Simulation summary

When the reaction cyclo[C(CH3)(SiI)CHCHCHCH]* → cyclo[C(CH3)(Si)CHCHCHCH]* + I* on Sc/Si-terminated ScSi(010) (axes c < a < b) is calculated with rev-vdW-DF2, the stretched Si-I bond length in the TS geometry (bond breaking) is 3.06 Å, the imaginary frequency of the transition state (magnitude, rigid slab) is 26 cm^-1, the net adsorbate charge at the transition state from Bader analysis is -1.84 e and the E_ZPE(TS) − E_ZPE(IS) is -0.01 eV.

When SiIOH* → SiOH* + I* on the Mo/Si-terminated (110) surface of tetragonal MoSi2 is calculated with rev-vdW-DF2 (remark: the saddle has no imaginary mode on a rigid slab), the stretched Si-I bond length in the TS geometry (bond breaking) is 2.91 Å, the net adsorbate charge at the transition state from Bader analysis is -0.29 e and the E_ZPE(TS) − E_ZPE(IS) is -0.01 eV.